First-principles data

α-cristobalite SiO2(101) with 4.9 single silanols per nm², band of the skeletal bend at CH bonded to two C and Ru (mixed with the Ru-C stretch of C bonded to O and Ru; skeletal bend at Ru bonded to six C and O; the lower in wavenumber of 2 such; one mode per cell) at the reacting site after the step Ru(chd)(CO)3 → Ru(chd)(CO)2* + CO (chd = 1,3-cyclohexadiene), 1.6 nm² cell by r2SCAN+rVV10 (remark: the product may have lower forms) → weight of the assigned motion in the band 28 %